DFT results

Formula & Symmetry & Functional & Result \\
\hline
La$_3$Mg$_5$ & Cmmm, no. 65 & PBEsol, harmonic & lowest non-acoustic phonon frequency at Γ using the PBEsol functional (negative values denote imaginary modes) 34 cm⁻¹; highest zone-centre vibrational frequency in PBEsol neglecting LO–TO splitting 213 cm⁻¹; lowest phonon frequency at cell-doubling q-points (PBEsol, negative if imaginary) -33 cm⁻¹; PBEsol frequency of the most unstable phonon mode (negative, or 0 if no mode is unstable) -33 cm⁻¹; maximum lattice vibrational frequency at the PBEsol level 214 cm⁻¹ \\
Pd3P & Pnma & PBEsol, harmonic & lowest non-acoustic phonon frequency at Γ using the PBEsol functional (negative values denote imaginary modes) 30 cm⁻¹; highest zone-centre vibrational frequency in PBEsol neglecting LO–TO splitting 418 cm⁻¹; lowest phonon frequency at cell-doubling q-points (PBEsol, negative if imaginary) 34 cm⁻¹; PBEsol frequency of the most unstable phonon mode (negative, or 0 if no mode is unstable) 0 cm⁻¹; maximum lattice vibrational frequency at the PBEsol level 418 cm⁻¹; average phonon frequency (PBEsol) 174 cm⁻¹ \\
ThSi2-type YSi$_2$ & - & PBEsol, harmonic & lowest non-acoustic phonon frequency at Γ using the PBEsol functional (negative values denote imaginary modes) 106 cm⁻¹; highest zone-centre vibrational frequency in PBEsol neglecting LO–TO splitting 445 cm⁻¹; lowest phonon frequency at cell-doubling q-points (PBEsol, negative if imaginary) 57 cm⁻¹; PBEsol frequency of the most unstable phonon mode (negative, or 0 if no mode is unstable) 0 cm⁻¹; maximum lattice vibrational frequency at the PBEsol level 445 cm⁻¹; average phonon frequency (PBEsol) 220 cm⁻¹ \\
Sc$_8$Te & I4/mmm, no. 139 & PBEsol, harmonic & lowest non-acoustic phonon frequency at Γ using the PBEsol functional (negative values denote imaginary modes) 90 cm⁻¹; highest zone-centre vibrational frequency in PBEsol neglecting LO–TO splitting 209 cm⁻¹; lowest phonon frequency at cell-doubling q-points (PBEsol, negative if imaginary) 64 cm⁻¹; PBEsol frequency of the most unstable phonon mode (negative, or 0 if no mode is unstable) 0 cm⁻¹; maximum lattice vibrational frequency at the PBEsol level 229 cm⁻¹; average phonon frequency (PBEsol) 150 cm⁻¹ \\
Ra$_2$LaAsO$_6$ & Fm-3m, no. 225 & PBEsol, harmonic & lowest non-acoustic phonon frequency at Γ using the PBEsol functional (negative values denote imaginary modes) 87 cm⁻¹; highest zone-centre vibrational frequency in PBEsol neglecting LO–TO splitting 691 cm⁻¹; lowest phonon frequency at cell-doubling q-points (PBEsol, negative if imaginary) 66 cm⁻¹; PBEsol frequency of the most unstable phonon mode (negative, or 0 if no mode is unstable) 0 cm⁻¹; maximum lattice vibrational frequency at the PBEsol level 691 cm⁻¹; average phonon frequency (PBEsol) 285 cm⁻¹ \\